Calculated properties

When Hf2ZrS3Se3 (Cm) is calculated with LDA, the reciprocal of the direction-averaged inverse hole effective mass is 0.248 m0.
When a two-dimensional crystal of Mo1 S3 Se1 W1 (Cm) (2-layer slab) is calculated with r2SCAN, the reciprocal of the direction-averaged inverse hole effective mass is 1.023 m0.
When a two-dimensional crystal of Ga4 S1 Se3 (Cm) (4-layer slab) is calculated with PBEsol+D3, the reciprocal of the direction-averaged inverse hole effective mass is 3.555 m0.
We ran PBE+D3(BJ) on a two-dimensional crystal of Cl1 Ga1 Te1 (Pnnm) (3-layer slab) and found that its reciprocal of the direction-averaged inverse hole effective mass is 0.311 m0.
We ran LDA on Ge1 Hg4 Se8 Ti1 (C2) and found that its reciprocal of the direction-averaged inverse hole effective mass is 0.837 m0 and its enthalpy of mixing ΔH_mix from the I-4 end members Hg2GeSe4 and Hg2TiSe4 is 0.024 meV per atom.
We ran PBE on a sheet of PbSe and found that its reciprocal of the direction-averaged inverse hole effective mass is 0.131 m0.
When C6 Pb1 Si5 (Cm) is calculated with GFN1-xTB (tight binding), the reciprocal of the direction-averaged inverse hole effective mass is 1.386 m0.
When a two-dimensional crystal of As2S3 (diarsenic trisulfide) is calculated with PBEsol, the reciprocal of the direction-averaged inverse hole effective mass is 0.619 m0.
We ran PBE on La2ScAlO6 (R-3) and found that its reciprocal of the direction-averaged inverse hole effective mass is 1.000 m0.
We ran revPBE+D3(BJ) on Cl4 H2 Mg3 (I4/mmm) and found that its reciprocal of the direction-averaged inverse hole effective mass is 1.210 m0.
When Bi1 Li2 Lu1 S4 (C2/m) is calculated with PW91, the reciprocal of the direction-averaged inverse hole effective mass is 0.827 m0.
We ran PBE+D3(BJ) on 1T-hafnium(IV) selenide (P-3m1) (remark: doubtful: the gap is so narrow that the bands may be inverted) and found that its reciprocal of the direction-averaged inverse hole effective mass is 0.370 m0.
We ran PBE+rVV10L on a two-dimensional crystal of Al2 Ga1 In3 Se6 and found that its reciprocal of the direction-averaged inverse hole effective mass is 2.866 m0.
When Li2 Nb1 O6 Ta1 (C2) is calculated with LDA (remark: doubtful), the reciprocal of the direction-averaged inverse hole effective mass is 1.347 m0.
When ReO3-type aluminum trifluoride is calculated with PBE (remark: doubtful), the reciprocal of the direction-averaged inverse hole effective mass is 2.304 m0.
We ran PBEsol on ScAlIn2O6 (R3) (remark: doubtful) and found that its reciprocal of the direction-averaged inverse hole effective mass is 2.433 m0.